First-principles data

Formula & Symmetry & System & Functional & Unpaired electron count at charge +1 & Unpaired electron count at charge 0 & Unpaired electron count at charge -1 \\
\hline
marcasite FeS2 & Pnnm & Cl on S's site & r2SCAN with HSE06 band edges & 0.00 & 1 & 0.00 \\